## a-HfSiO4, one He atom, at the bottleneck of one simulation cell, within a ring of 2 Hf, 4 Si and 6 O, centered 1.93 Å from the nearest atom of the unperturbed glass, shortest contact He···O 2.18 Å
rev-vdW-DF2 on r2SCAN+rVV10 geometries results
remark: not checked against measurements; a learned potential made the glass
energy barrier for permeation from the gas phase to the highest saddle point on the most favourable path through the glass: 0.55 eV
overall diffusion barrier along the optimal minimum-energy path (MEP) through the glass, referenced to the lowest-energy site: 0.58 eV

## MoO2Br2(ads) → MoO2Br(ads) + Br(ads) on the Mo(110) surface
harmonic transition-state theory on r2SCAN+rVV10//rev-vdW-DF2 results
remark: the same calculation in rev-vdW-DF2 missed its lab check on barriers; it probably has a faster way to split
log₁₀ of the forward rate constant kf (s⁻¹) at 200 °C: 9.3
log₁₀ of the forward rate constant kf (s⁻¹) at 300 °C: 9.8
log₁₀ of the forward rate constant kf (s⁻¹) at 400 °C: 10.2
log10 of the reverse rate constant in s⁻¹ at 300 °C, per site at unit coverages: 7.6
reactive sticking coefficient at 300 °C (log10): 0.0

## gas-phase dissociative electron attachment e⁻ + Mo(O)Me → MoO⁻ + CH3
r2SCAN-D4//ωB97X-D3(BJ) results
remark: not checked against measurements; a ground state's spin is unsure
Eth (thermochemical, 0 K): 1.81 eV

## ruthenium aluminide (RuAl) in Pm-3m, suspended (100)-oriented film, 3.13 nm in thickness,, 21 atomic planes, top and bottom surfaces terminated by aluminum
r2SCAN meta-GGA results
remark: not checked against measurements
energy ΔE above the bulk crystal at T = 0 K with Al metal as the reservoir for atoms in excess of stoichiometry: 0.034 eV/atom
excess energy per unit nominal surface area at 0 K with metallic aluminum as the reference for surplus atoms: 0.64 J/m^2

## aluminum nitride (AlN) in P63mc, ordered Si-for-Al substitution (1 per 8 Al sites), hexagonal wurtzite, P3m1-symmetric Al7SiN8 simulation cell with no net charge
DFT (PBEsol) results
mean a-axis lattice parameter in terms of the host cell: 3.099 angstrom
average lattice constant ⟨c⟩ in terms of the host cell: 5.012 angstrom

## inner-sphere complex formation in water ([Bi(H2O)8]³⁺ + Cl⁻ ⇌ [BiCl(H2O)7]²⁺ + H2O)
DLPNO-CCSD(T)/CBS//B3LYP-D4 plus ωB97M-V/SMD solvation with no outer waters results
remark: the same calculation in ωB97M-V/SMD missed its lab check; the method's mean absolute error on like measurements is 9.5 log units
log10 of the stability constant at 25 °C: 14.6

## gaseous ReO2F3, name: trifluorodioxorhenium
B2GP-PLYP-D3(BJ)//ωB97X-D3(BJ) results
remark: not checked against measurements; spin-contaminated
vertical IP: 14.00 eV

## gas-phase ligand exchange Ru(EtCp)(dmpd) + Al(CH3)3 → Ru(EtCp)(CH3) + Al(dmpd)(CH3)2, dmpd: 2,4-dimethylpentadienyl
ωB97X-D3(BJ) results
ΔrS(298 K, 1 bar): 41.9 J/(mol K)
ΔZPE of reaction: -8.1 kJ/mol